First-principles data

stannite-type Cu2HgSnTe4, +2.25% biaxial strain in the (001) plane by r2SCAN0 => computed Eg (direct) 1.133 eV, energy relative to the unstrained structure 6.137 meV per atom, average of the two in-plane principal stresses (tension taken as positive) 1.372 GPa
CdBe3S3Se (space group Pmm2), +3% uniaxial strain along [100], other dimensions held by TM => computed Eg (direct) 2.553 eV
Be3CdTe4 (space group P-43m) by SCAN0 => computed Eg (direct) 3.432 eV
ordered Ga0.2Al0.8Sb (space group I-4m2) by HSEsol => computed Eg (direct) 1.432 eV; vs measured: Ga0.2Al0.8Sb (alloy, F-43m): band gap 1.49 eV (300 K, cast ingot, p-type 8.6e17 to 2.8e18 cm-3, optical)
La2HfZrO7 (space group Cm), at 15 GPa by DD-PBE0 => computed Eg (direct) 5.146 eV
Sc2InAl3N6 (space group P-3m1) by HSE => computed Eg (direct) 3.212 eV
Ga2Ge2O7 (space group C2/m) by MGGAC => computed Eg (direct) 3.867 eV
Be2CdSe2Te (space group Cmc21) by r²SCAN => computed Eg (direct) 2.263 eV
SrZrF6 (space group Fm-3m) by SG4 => computed Eg (direct) 7.097 eV
Au2InAlS2Se2 (space group C2) by GGA-PBEsol (remark: doubtful: two programs disagree under PBEsol) => computed Eg (direct) 1.587 eV
Ga2S2Se (space group Cc), -3% biaxial strain in the (001) plane by HSE => computed Eg (direct) 2.768 eV, energy relative to the unstrained structure 9.026 meV per atom, average of the two in-plane principal stresses (tension taken as positive) -2.258 GPa
CaPbN2 (space group I-42d) by DD-RSH-CAM => computed Eg (direct) 1.479 eV